DFT results

With PBEsol, we obtain for neutral antisite Zn on the Mg sublattice (Zn_Mg) (site 2 of 2) in MgZnO₂ [P3m1, trigonal] (32-atom cell) an average nearest-neighbor outward relaxation at the defect site of 0.014 Å and a maximum change in position of a host atom of 0.040 Å.